Task: estimate the r2SCAN with semicore states result for an O atom (bonded to 2 In and 2 Zn at 1.97 to 2.29 Å) in amorphous multicomponent oxide with In, Ga and Zn cations in a mole ratio of 4:1:1 (quenched sample no. 2, free of defects) (remark: such values missed their lab check; a learned potential made the glass; the sign means little, as η is near 1).
Answer: ¹⁷O quadrupolar coupling constant C_Q -3.18 MHz

Task: estimate the LAK on r2SCAN geometries result for an O atom (of a hydroxyl; neighbours Ga at 1.85 Å (which has 4 O), Zn at 2.12 Å (5 O); H at 0.968 Å; 0.97 Å from the defect) at interstitial H (charge +1; as a hydroxyl; nearest metals Ga at 2.4 Å, Zn at 2.5 Å, Zn at 2.8 Å, Zn at 2.9 Å and Zn at 2.9 Å) in amorphous multicomponent oxide with In, Ga and Zn cations in a mole ratio of 1:3:2 (remark: such values missed their lab check; a learned potential made the glass).
Answer: ¹⁷O quadrupolar coupling constant C_Q 7.00 MHz and EFG asymmetry parameter η 0.83

Q: What does HSE06 on r2SCAN geometries give for an O atom (bonded to 2 Ga and 1 Zn; 2.42 Å from the defect) at an O vacancy holding one H (charge -1; as H on metal; the missing O was bonded to 2 Ga and 1 Zn; nearest metals Ga at 1.4 Å, Zn at 1.5 Å, Ga at 2.1 Å, Zn at 3.1 Å and Ga at 3.3 Å) in a-Ga-Zn-O (cation ratio Ga:Zn = 2:1) (remark: such values missed their lab check; a learned potential made the glass; metals trap two of the electrons, and in HSE06 such forms are almost never as stable as charge +1)?
A: The ¹⁷O quadrupolar coupling constant C_Q is 5.24 MHz.

Task: estimate the HSE06 on r2SCAN geometries result for an O atom (bonded to 3 Ga; to 4 Ga without the defect; 3.36 Å from the defect) at interstitial H (charge +1; as a hydroxyl; nearest metals Ga at 2.3 Å, Ga at 2.4 Å, Ga at 2.5 Å, Ga at 2.5 Å and Ga at 3.1 Å) in a-Ga-Zn-O (cation ratio Ga:Zn = 5:1) (remark: such values missed their lab check; a learned potential made the glass).
Answer: ¹⁷O quadrupolar coupling constant C_Q 4.26 MHz

Task: estimate the LAK on r2SCAN geometries result for an O atom (bonded to 2 Ga at 1.76 to 1.80 Å) in amorphous Ga2O3 (defect-free, quenched sample 3) (remark: such values missed their lab check; a learned potential made the glass).
Answer: ¹⁷O quadrupolar coupling constant C_Q -5.29 MHz

Q: What does LAK on r2SCAN geometries give for an O atom (bonded to 1 In, 1 Ga and 2 Zn at 1.88 to 2.24 Å) in amorphous multicomponent oxide with In, Ga and Zn cations in a mole ratio of 5:1:3 (quenched sample no. 1, free of defects) (remark: such values missed their lab check; a learned potential made the glass)?
A: The ¹⁷O quadrupolar coupling constant C_Q is -2.98 MHz.

Q: What does LAK on r2SCAN geometries give for an O atom (bonded to 1 In and 2 Zn; 2.53 Å from the defect) at interstitial H (charge -1; as a hydroxyl; nearest metals Zn at 2.4 Å, Ga at 2.6 Å, In at 2.6 Å, In at 2.9 Å and Zn at 3.2 Å) in amorphous InGaZnO4 (remark: such values missed their lab check; a learned potential made the glass; it may ionize in a larger cell; metals trap two of the electrons, and in HSE06 such forms are almost never as stable as charge +1; includes a lasting rearrangement of the glass)?
A: The ¹⁷O quadrupolar coupling constant C_Q is 5.16 MHz.

Task: estimate the LAK on r2SCAN geometries result for an O atom (bonded to 3 In and 1 Zn; 3.56 Å from the defect) at an O vacancy holding two H (charge +2; as one H on metal and a hydroxyl; the missing O was bonded to 1 In and 3 Zn; nearest metals Zn at 1.9 Å, Zn at 1.9 Å, In at 2.4 Å, Zn at 2.5 Å and Zn at 3.0 Å) in amorphous In-Zn oxide (In:Zn = 1:3) (remark: such values missed their lab check; a learned potential made the glass).
Answer: ¹⁷O quadrupolar coupling constant C_Q -0.93 MHz

Task: estimate the r2SCAN with semicore states result for an O atom (bonded to 1 In, 1 Ga and 1 Zn at 1.82 to 2.11 Å) in amorphous In-Ga-Zn oxide (In:Ga:Zn = 2:1:1) (defect-free, quenched sample 1) (remark: such values missed their lab check; a learned potential made the glass).
Answer: ¹⁷O quadrupolar coupling constant C_Q 2.21 MHz

Task: estimate the HSE06 on r2SCAN geometries result for an O atom (bonded to 2 In and 1 Ga; 2.94 Å from the defect) at an O vacancy (charge +2; the missing O was bonded to 3 In; nearest metals In at 2.3 Å, In at 2.5 Å, In at 3.0 Å, In at 3.2 Å and In at 3.3 Å) in amorphous multicomponent oxide with In, Ga and Zn cations in a mole ratio of 5:1:6 (remark: such values missed their lab check; a learned potential made the glass; includes a lasting rearrangement of the glass).
Answer: ¹⁷O quadrupolar coupling constant C_Q 6.98 MHz

Task: estimate the LAK on r2SCAN geometries result for an O atom (bonded to 1 In and 3 Zn; 3.07 Å from the defect) at an O vacancy holding one H (charge -1; as H on metal; the missing O was bonded to 2 In, 1 Ga and 1 Zn; nearest metals In at 2.1 Å, Zn at 2.1 Å, Ga at 2.1 Å, In at 2.2 Å and Zn at 3.3 Å) in amorphous multicomponent oxide with In, Ga and Zn cations in a mole ratio of 2:1:3 (remark: such values missed their lab check; a learned potential made the glass; metals trap two of the electrons, and in HSE06 such forms are almost never as stable as charge +1; includes a lasting rearrangement of the glass).
Answer: ¹⁷O quadrupolar coupling constant C_Q 1.66 MHz

Q: What does LAK on r2SCAN geometries give for an O atom (bonded to 4 In; 2.68 Å from the defect) at an O vacancy holding one H (charge +1; as H on metal; the missing O was bonded to 1 In and 2 Ga; nearest metals Ga at 1.8 Å, In at 2.0 Å, Ga at 2.7 Å, Ga at 3.0 Å and In at 3.2 Å) in amorphous In-Ga oxide (In:Ga = 1:1) (remark: such values missed their lab check; a learned potential made the glass)?
A: The ¹⁷O quadrupolar coupling constant C_Q is 1.79 MHz.